{"formula": "amorphous HfO2 surface bearing 6.7 OH groups per nm²", "case": "reaction O-H* + HfCl4 → O-HfCl3* + HCl at a full inhibitor layer of dichlorodimethylsilane (bound by SiMe2Cl2 + H* → SiC2H6Cl* + HCl; 3.3 per nm²), 1.19 nm² periodic slab model", "xc": "r2SCAN+rVV10", "remark": "one patch of a glass that a learned potential made", "qB(reacting Hf, TS) from Bader charge analysis [e]": 2.56, "qB(reacting Cl, TS) from Bader charge analysis [e]": -0.47}